Computed values

amorphous InGaZnO4 with a low mass density of 5.24 g cm⁻³, Zn atom (bonded to 4 O; 3.96 Å from the defect) at an O vacancy holding one H (charge +1; as H on metal; the missing O was bonded to 2 Ga and 1 Zn; nearest metals Ga at 1.7 Å, Zn at 1.8 Å, Ga at 2.8 Å, Zn at 3.4 Å and Ga at 3.7 Å)
functional: HSE06 on r2SCAN geometries
remark: such values missed their lab check; a learned potential made the glass; the structure isn't a minimum in HSE06; includes a lasting rearrangement of the glass
quadrupole coupling C_Q of ⁶⁷Zn: 22.3 MHz